First-principles data

Calculations on F_O in a-InGaZnO4 (cooling rate 3 K/ps) with DD-PBE0 (remark: a learned potential made the glass; not checked against measurements; some sites trap no further electrons; some of its traps are shallow in r2SCAN, and may ionise in a larger cell) yield a spread (1σ) of the +1/-1 defect transition level over sites of 0.24 eV.